When the Zr3Si5/Si junction with Sc-first stacking and 1/3 of plane 2 occupied by Ga at a doping level of 3 × 10²⁰/cm³ is calculated with DFT-PBEsol, the depth of the Fermi energy within the bands of the slab itself is 0.00 eV.